Crystal; Case; Method; Remark; Result
interstitial O in amorphous InGaZnO4; at a site where it rests at charge 0 as a peroxide ion, with O bonded to Ga at 1.84 Å, In at 2.18 Å, and O bonded to Zn at 1.98 Å, Zn at 2.02 Å; DFT (r2SCAN); "a learned potential made the glass; not checked against measurements, and a related check on crystals missed; a single hole may be bound too weakly; one site in one model"; effective U of the defect -0.10 eV
the gas-phase dissociative electron attachment e⁻ + WO2(NH2) → WO(NH2)⁻ + O; -; ωB97M-V//ωB97X-D3(BJ); "not checked against measurements; a ground state's spin is unsure"; thermodynamic threshold energy at 0 K 6.05 eV
the gas-phase ligand exchange TiCpCl3 + Al(CH3)3 → Ti(CH3)CpCl2 + Al(CH3)2Cl; -; PW6B95-D3(BJ)//ωB97X-D3(BJ); not checked against measurements; singlet TS enthalpy at 298 K with respect to the isolated reactants (step 2 of 2) -7.2 kJ/mol
wurtzite AlN alloyed with Mg at 4.17% of the metal sites and O at 4.17% of the non-metal sites; zero stress, single Al₄₆Mg₂N₄₆O₂ SQS, homogeneous polarization switching via the nonpolar h-BN-like phase; r2SCAN+rVV10; -; "spontaneous polarization Ps (half the switched charge along c) 131.6 μC/cm2; mean anion travel with respect to the cation sublattice 1.171 Å; effective charge of an anion over its travel -2.93 e"
gas-phase silylation TS for Si(OCH₃)₄ + SiH₄ → CH₃OSi(OCH₃)(SiH₃)OCH₃ + CH₃OH; reaction path with 2S+1 = 1; ωB97X-D3(BJ); -; "imag. freq. (abs. value) 491 cm⁻¹; Σq_Hirshfeld (atoms of reactant 1) 0.15 e"
regular In-O bond near the a-SiO₂/a-InGaZnO₄ interface; 1.8 Å into the amorphous InGaZnO4 from interface 1, total charge 0, reaction: among the atoms of In-O + HF, a step that breaks In-O, In-O, Zn-O, Zn-F, Zn-O and O-H and forms In-O, In-F, Zn-O, Zn-O and O-H; HISS; "one path at one site in one model; a more direct path may be much lower; may include a change elsewhere in the stack; not checked against measurements"; energy at the top of the minimum-energy path relative to the unreacted neutral site and isolated HF 0.91 eV
polar orthorhombic (Pca21) ZrO2 with Ca on 3.12% of the cation sites and compensating vacancies on 1.56% of the O sites; clamped to the polar phase's (111) plane at 0% biaxial strain, in its own lowest orientation, one quasi-random Zr31CaO63 cell; DFT (r2SCAN); not checked against measurements; energy difference from the polar Pca2_1 film, E − E_film(Pca2_1) 0.0 meV per formula unit
gas-phase ion-pair formation e⁻ + InMe2(StBu) → InMe(StBu)⁺ + CH3⁻ + e⁻; -; r2SCAN-D4//ωB97X-D3(BJ); not checked against measurements; thermodynamic threshold energy at 0 K 8.63 eV
bare (0001) face of cobalt; "reaction [C5H7O2]* + MoO2Cl2 → Cl* + [C5H7O2]MoO2Cl* at a full inhibitor layer of acetylacetone (enol) (bound by Hacac → C5H7O2* + ½ H2; 2.7 per nm²), simulation cell cross-section 1.47 nm²"; optB88-vdW//r2SCAN+rVV10; not checked against measurements; reaction energy from the separated reactants to the adsorbed products -0.39 eV
H-terminated Si(110) (one H per top Si atom) with 9.6 H per nm² replaced by Cl; reaction H(surface) + 1/2 Cl2(g) → Cl(surface) + 1/2 H2(g), 1.25 nm^2 surface supercell; HSE06//r2SCAN+rVV10; r2SCAN+rVV10 missed its lab check on metals; mean energy change of the reaction on going from zero to this coverage -1.35 eV
MoO₂F₂* + H* → MoO₂F* + HF* step on the (110) surface of Mo; -; optB88-vdW//rev-vdW-DF2; "the same calculation in rev-vdW-DF2 missed its lab check; only an estimate, as no saddle converged"; barrier height from the separately adsorbed reactants 1.98 eV
Si-N cleavage reaction in silicon nitride wet etching by aqueous H₂F₃⁻ (model cluster SiF₃-NHSiH₃); with 3 extra explicit water molecules and 1 M etchant, via an associative route; ωB97M-V/SMD//B3LYP-D4; "this method missed its lab check; the change with temperature is unreliable; ωB97M-V's Si-N barriers are far below those from measured etch rates"; "activation free energy at 80 °C (largest rise from the reactants or any earlier minimum) 38.0 kJ/mol; common logarithm of the transition-state theory (TST) rate per bond per second in 1 molar etchant at 80 °C 7.2"